Calculated properties

Formula & Symmetry & System & Functional & Remark & Direction-averaged hole mass m$_h$ (harmonic mean) [m_e] \\
\hline
monoclinic CoCs$_2$SeSF & Cm & uniaxial strain ε = -1% along [11$\bar{2}$0] & r2SCAN+rVV10 & doubtful & 3.165 \\